half-Heusler NiErSb, T = 300 K by r2SCAN -> frequency at 50% cumulative lattice thermal conductivity for 100 nm grains 84 cm⁻¹, frequency at 90% cumulative lattice thermal conductivity for 100 nm grains 148 cm⁻¹
BaYAgTe3 (space group Cmcm), holes by r²SCAN + SOC (remark: The undoped crystal's own electrons and holes change the coefficient by 10 μV/K or more up to 10¹⁸ per cm³ at 900 K, and the second set's often at heavier doping and lower temperature too. Those values hang on the gap, and on giving electrons and holes the same relaxation time. r2SCAN usually makes a gap too narrow. HSE06 gives these bands a gap of 1.09 eV) -> Seebeck coefficient (1e+18 cm⁻³ doping, 600 K) 495 μV K⁻¹, Seebeck coefficient (1e+19 cm⁻³ doping, 600 K) 304 μV K⁻¹, Seebeck coefficient (1e+20 cm⁻³ doping, 600 K) 151 μV K⁻¹, Seebeck coefficient (1e+21 cm⁻³ doping, 600 K) 44 μV K⁻¹